Simulation summary

Crystal & Case & Method & Remark & Quadrupole coupling C_Q of ⁶⁷Zn [MHz] & Field-gradient asymmetry η \\
\hline
InGaZnO4 in a low-density amorphous state at 5.24 g/cm³ & Zn atom (neighbours O at 1.91, 1.93 and 2.08 Å; H at 1.61 Å; nearest metal Zn at 2.83 Å; 1.61 Å from the defect) at interstitial H (charge -1; as H on metal; nearest metals Zn at 1.6 Å, Zn at 1.7 Å, Ga at 3.0 Å, In at 3.1 Å and Zn at 3.1 Å) & r²SCAN & such values missed their lab check; a learned potential made the glass; usually not the lowest form at this charge; includes a lasting rearrangement of the glass & 21.8 & 0.16 \\